Simulation summary

1. rupture of the Si–N linkage of SiF3-N(SiH3)2, a molecular model of silicon nitride, by HF together with acetic acid in aqueous medium, associative route in 1 M pre-associated etchant with 3 extra explicit solvent waters: PBE0-D3(BJ)/SMD//B3LYP-D4 (remark: this method missed its lab check; another of the molecules may react from a side branch more easily; ωB97M-V's Si-N barriers are far below those from measured etch rates) effective activation Gibbs energy at 25 °C (maximum rise above the lowest preceding minimum, reactants included) 34.1 kJ/mol
2. rupture of the Nb–N bond of NbO(OH)2-NHNbO(OH)2 (a molecular model of the oxidised surface of niobium nitride) by the HF2⁻ anion in water, explicit solvation by 3 further H2O, 1 mol dm⁻³ etchant, mechanism in which the metal first coordinates the new ligand: ωB97M-V/C-PCM//B3LYP-D4 (remark: this method missed its lab check; the vibrations don't confirm a saddle; the metal has fewer neighbors than in many solids, so may react far more easily than its film; the metal may hold too few waters; ωB97M-V's barriers on metals are below measured ones; forms with a further bridge, which can be much lower, were left out) effective activation Gibbs energy at 25 °C (maximum rise above the lowest preceding minimum, reactants included) 35.6 kJ/mol, decadic logarithm of the Eyring–Polanyi rate per bond in s⁻¹ at 25 °C with etchant at 1 mol dm⁻³ 6.6
3. the aqueous cleavage of the Al-N bond of Al(OH)2(H2O)-NH2 (a cluster model of AlN) by HF, 3 further explicit waters, etchant at 1 mol/L, a path on which the metal first binds the new group: PBE0-D3(BJ)/SMD//B3LYP-D4 (remark: this method missed its lab check; the metal has fewer neighbors than in many solids, so may react far more easily than its film; the metal may hold too few waters; ωB97M-V's barriers on metals are below measured ones) effective activation Gibbs energy at 25 °C (maximum rise above the lowest preceding minimum, reactants included) 30.7 kJ/mol, decadic logarithm of the Eyring–Polanyi rate per bond in s⁻¹ at 25 °C with etchant at 1 mol dm⁻³ 7.4
4. the aqueous cleavage of the In-N bond of In(NH2)2(NH3)-NHIn(NH2)2(NH3) (a cluster model of InN) by acid hydrolysis with H3O⁺, 3 further explicit waters, etchant at 1 mol/L, hydrolysis: ωB97M-V/SMD//B3LYP-D4 (remark: this method missed its lab check; the metal has fewer neighbors than in many solids, so may react far more easily than its film; the metal may hold too few waters; ωB97M-V's barriers on metals are below measured ones; forms with a further bridge, which can be much lower, were left out) effective activation Gibbs energy at 25 °C (maximum rise above the lowest preceding minimum, reactants included) 77.9 kJ/mol, decadic logarithm of the Eyring–Polanyi rate per bond in s⁻¹ at 25 °C with etchant at 1 mol dm⁻³ -0.9